formula, symmetry, system, method, substitutional energy [eV]
Pb2CoTeO6, C2/m, "Ga substituting for Co, 1 in 4", r²SCAN+rVV10, -0.6
CuIr4La2P3, "P-4m2, no. 115", "As substituting for P (5-fold site), 1 in 9", PET-OMat-S (machine-learned potential), 0.6
BiFSrZn, "P4/nmm, no. 129", "Sn substituting for Bi, 1 in 8", PBEsol, 0.0
Y4SiAs2Se, I-4m2, "S substituting for As (site 2 of 2), 1 in 8", r2SCAN, -1.3